Simulation summary

r2SCAN+D4 gives monoclinic H3IO2 [P21, no. 4] a density of 2.99 g/cm3 and an E_compound − E_competing phases of 60 meV/atom.

DFT (r2SCAN) gives tetragonal Be2NiCo2 [I4/mmm, no. 139] a volume of 9 Å3/atom.

DFT (PBE) predicts that tetragonal Co3Fe6Ti [P4/mmm, no. 123] has a net magnetization of 1.9 μ_B/atom.

DFT (PBE) predicts that orthorhombic NiNbB2 [Pnma, no. 62] (nonmagnetic calculation) has a formation enthalpy of -0.3 eV atom⁻¹.

DFT (r2SCAN) gives tetragonal AlCoSi [P4mm, no. 99] a formation enthalpy of -0.3 eV atom⁻¹.

DFT (PBE) gives Tl4SnSe3 [I4/mcm] a density of 8.30 g/cm3, an E_compound − E_competing phases of 40 meV/atom, a cohesive energy of 2.73 eV atom⁻¹ and a total DOS at the Fermi energy of 0.01 per eV per atom. As measured, Tl4SnSe3 (tetragonal, P4/ncc) has a density of 8.25 g/cm³ (experimental density).

optB86b-vdW predicts that orthorhombic TlCs3TeS [Pmn21, no. 31] has a volume of 40 Å3/atom.

r2SCAN+U predicts that monoclinic NiLa2CaO6 [P21/c, no. 14] has a formation enthalpy of -2.8 eV atom⁻¹.

an optimally tuned hybrid (PBE-based, with a spin-orbit correction) gives hexagonal BeSrSi2N4 [P-62c, no. 190] a calculated direct–fundamental bandgap difference (optimally tuned hybrid functional) of 0.00 eV.

r2SCAN+U predicts that tetragonal TiMnO4 [P-421m, no. 113] has a calculated energy band gap of 1.0 eV.

r2SCAN+U fit to orders gives NaNiF3 [R3c] (transition: Néel) a T_N^MF (total-energy mapping) of 176 K, a Curie–Weiss temperature ΘCW from exchange parameters fitted to magnetic orderings of -181 K, a spin-wave bandwidth from exchange constants fitted to magnetic orderings of 45 meV and a spin-wave velocity (total-energy mapping) of 15.5 km/s. Experiment gives NaNiF3 (orthorhombic, Pnma) a Curie-Weiss temperature of -280 K.

DD-RSH-CAM with spin-orbit coupling predicts that orthorhombic Al2CaSe4 [Cccm, no. 66] has a calculated lowest direct band-to-band transition energy minus band gap in DD-RSH-CAM of 0.17 eV.

DFT (r2SCAN) predicts that rhombohedral AlMn2GeTe6 [R3, no. 146] has a formation enthalpy of -0.3 eV atom⁻¹.

DFT (r2SCAN) gives orthorhombic AlPO4 (aluminum phosphate) [Cmcm, no. 63] a density of 3.50 g/cm3, an E_compound − E_competing phases of 55 meV/atom and a cohesive energy of 5.86 eV atom⁻¹. Experiment gives AlPO4 (berlinite, P3121) a density of 2.57 g/cm³.

DFT (r2SCAN) gives Heusler SnTaCo2 a formation enthalpy of -0.1 eV atom⁻¹.

hybrid DFT (HSE06) predicts that cubic LiNa7O4 [P-43m, no. 215] has a calculated energy band gap of 3.7 eV.

DFT (LDA) predicts that ThSi2-type BaGe2 [I41/amd] (compare: structure) has a calculated LDA band gap of 0.00 eV. Experimentally, BaGe2 (orthorhombic, Pnma) has a band gap of 1.0 eV.

DFT (r2SCAN) predicts that cubic Be2CoTi [F-43m, no. 216] has a formation enthalpy of -0.2 eV atom⁻¹.

DFT (r2SCAN) gives Na3Bi3O8 [Pm] a rigidity modulus of 36.4 GPa and a modulus of elasticity in tension of 93 GPa.

DFT (r2SCAN) predicts that Ni2ZnSe [I4/mmm] has a density of 8.50 g/cm3, an E_compound − E_competing phases of 529 meV/atom, a cohesive energy of 3.22 eV atom⁻¹ and a total DOS at the Fermi energy of 0.41 per eV per atom.

DFT (r2SCAN) predicts that cubic AlPd3 [Pm-3m, no. 221] has a bulk elastic modulus of 182 GPa.

r2SCAN+U gives CsCrMo2O8 [P-3m1] a formation enthalpy of -2.1 eV atom⁻¹.

hybrid DFT (HSE06) gives cubic ZrCu3AgTe4 [P-43m, no. 215] a calculated energy band gap of 2.2 eV.

DFT (r2SCAN) gives cubic Co16Fe6Y7 [Fm-3m, no. 225] a net magnetization of 1.2 μ_B/atom.

r2SCAN+rVV10 gives hexagonal NiMnGe a formation enthalpy of -0.3 eV atom⁻¹.

DFT (r2SCAN) predicts that monoclinic FeGaO3 (gallium ferrite) [Cm, no. 8] has a volume of 11 Å3/atom.

DFT (r2SCAN) gives PaTiAsH [P4/nmm] a density of 9.21 g/cm3, an E_compound − E_competing phases of 41 meV/atom, a cohesive energy of 4.83 eV atom⁻¹ and a total DOS at the Fermi energy of 0.64 per eV per atom.

hybrid DFT (HSE06) gives hexagonal ZrOCl2 [P63/mmc, no. 194] a calculated energy band gap of 3.8 eV.

r2SCAN+rVV10 gives orthorhombic TiCuCsSe3 [Cmcm, no. 63] a density of 5.38 g/cm3, an E_compound − E_competing phases of 32 meV/atom, a cohesive energy of 4.14 eV atom⁻¹ and a total DOS at the Fermi energy of 0.12 per eV per atom.

DFT (r2SCAN) predicts that orthorhombic Cu2Sr2O5 [Cmcm, no. 63] has a volume of 13 Å3/atom.

r2SCAN+U gives rhombohedral CoBa4O5 [R-3m, no. 166] a volume of 21 Å3/atom.

DFT (r2SCAN) predicts that orthorhombic MnPt (platinum manganese) [Imma, no. 74] has a density of 14.11 g/cm3, an E_compound − E_competing phases of 32 meV/atom, a cohesive energy of 5.18 eV atom⁻¹ and a total DOS at the Fermi energy of 0.19 per eV per atom.